Compound	Symmetry	System	experiment	Theory	Remark	Result
Ir2Pd	I4/mmm	-	-	RPBE	-	density of states within about 0.2 eV of the Fermi level 1.329 states/eV per atom
Ge2C3	R3m	at 6 GPa	-	rVV10	-	density of states within about 0.2 eV of the Fermi level 0.157 states/eV per atom
TaAg3	Pm-3m	-	-	r²SCAN	-	density of states within about 0.2 eV of the Fermi level 1.711 states/eV per atom; mean Fermi velocity 2.316 10⁵ m/s; elastic constant C11 131.6 GPa; elastic constant C12 139.3 GPa; elastic constant C44 49.38 GPa
rutile-type tungsten dioxide	-	-1.5% biaxial strain parallel to (001)	-	LDA	-	density of states within about 0.2 eV of the Fermi level 0.267 states/eV per atom; energy relative to the unstrained cell 11.48 meV/atom; mean in-plane stress, positive in tension -11.06 GPa
InNbO2	R-3m	-	-	GGA-PBE	-	density of states within about 0.2 eV of the Fermi level 0.593 states/eV per atom; mean Fermi velocity 4.548 10⁵ m/s
CeLaTe6	-	2D sheet, strained +1% along both in-plane axes	-	GGA-PBEsol	doubtful	density of states within about 0.2 eV of the Fermi level 0.738 states/eV per atom; spin polarisation near the Fermi level 62.82 %
AgMo3	Cmmm	-	-	LDA	-	density of states within about 0.2 eV of the Fermi level 0.650 states/eV per atom; mean Fermi velocity 6.046 10⁵ m/s
Ca2CuO2Cl2 (calcium copper oxychloride)	I4/mmm	-	-	PBE+D4	-	density of states within about 0.2 eV of the Fermi level 0.122 states/eV per atom
PtLi	Pm-3m	-	-	LDA	-	density of states within about 0.2 eV of the Fermi level 0.353 states/eV per atom; mean Fermi velocity 9.956 10⁵ m/s
RuNbO4	Cmmm	uniaxial strain ∥ [010]: +2.4%, transverse dimensions constant	-	GGA-PBE	-	density of states within about 0.2 eV of the Fermi level 0.697 states/eV per atom
ordered Sn0.5Ge0.25Si0.25	Pmm2	uniaxial strain ∥ [100]: -2.25%, transverse dimensions constant	-	GGA-PBEsol	doubtful	density of states within about 0.2 eV of the Fermi level 0.086 states/eV per atom
La3Tl	Pm-3m	-2.4% biaxial strain parallel to (001)	-	GGA-PBEsol	-	density of states within about 0.2 eV of the Fermi level 1.262 states/eV per atom; mean Fermi velocity 2.914 10⁵ m/s; energy relative to the unstrained cell 6.410 meV/atom; mean in-plane stress, positive in tension -1.597 GPa
ordered Zr0.4Ti0.6N	R-3m	at 3 GPa	-	GGA-PBEsol	-	density of states within about 0.2 eV of the Fermi level 0.385 states/eV per atom
Ge2Si3C3Sn2	R3m	-	-	LDA	-	density of states within about 0.2 eV of the Fermi level 0.120 states/eV per atom
NbW2Ge3Si3	I4mm	+1% biaxial strain parallel to (100)	-	r²SCAN	-	density of states within about 0.2 eV of the Fermi level 0.234 states/eV per atom; mean in-plane stress, positive in tension 3.457 GPa
CaCu5-type ThNi5	-	under biaxial strain of +1.5% in the (0001) plane, other dimensions fixed	-	LDA	-	density of states within about 0.2 eV of the Fermi level 1.217 states/eV per atom; spin polarisation near the Fermi level -12.27 %; largest spin moment on one atom 0.161 μB
AuCu3Sn4	C2/m	+3% shear deformation between [010] and [100]	-	PW91	-	density of states within about 0.2 eV of the Fermi level 0.336 states/eV per atom; energy relative to the unstrained cell 2.325 meV/atom; shear stress 1.229 GPa
HfSi4Ge5	Cm	-	-	GGA-PBE	-	density of states within about 0.2 eV of the Fermi level 0.138 states/eV per atom
CoFe2Ni	Cmmm	-	-	GGA-PBEsol	-	density of states within about 0.2 eV of the Fermi level 0.929 states/eV per atom; mean Fermi velocity 2.905 10⁵ m/s; spin polarisation near the Fermi level -53.51 %; largest spin moment on one atom 2.585 μB
AlPN2	Pmma	-	-	GGA-PBE	-	density of states within about 0.2 eV of the Fermi level 0.256 states/eV per atom
CoFe	R-3m	-	CoFe (Pm-3m): ordered moment = 2.8 μB (for Fe, ordered alloy, approximate, neutron diffraction and magnetization)	GGA-PBE	-	density of states within about 0.2 eV of the Fermi level 1.090 states/eV per atom; mean Fermi velocity 2.895 10⁵ m/s; spin polarisation near the Fermi level -64.21 %; largest spin moment on one atom 2.488 μB
CaCdO2	P4/mmm	-	-	r²SCAN	-	density of states within about 0.2 eV of the Fermi level 0.061 states/eV per atom; elastic constant C11 264.1 GPa; elastic constant C12 176.9 GPa; elastic constant C13 0.61 GPa; elastic constant C33 159.4 GPa; elastic constant C44 -4.18 GPa
SbGaSe2Te	Pm	-	-	PBE+D3(BJ)	-	density of states within about 0.2 eV of the Fermi level 0.316 states/eV per atom
CoPdSi2	P21	+2% biaxial strain in the (001) plane, other dimensions held	-	GGA-PBEsol	-	density of states within about 0.2 eV of the Fermi level 0.444 states/eV per atom; energy relative to the unstrained cell 12.66 meV/atom; mean in-plane stress, positive in tension 7.871 GPa